With r2SCAN+D3(BJ), we obtain for a sheet of WSTe (two layers, parallel, S over W) (remark: doubtful) a valence band maximum below the vacuum level of 3.16 eV.
With TASK, we obtain for a 2D form of Bi$_2$Pb$_2$S$_5$ (bilayer, parallel stacking, S above subsurface S) a valence band maximum below the vacuum level of 6.35 eV.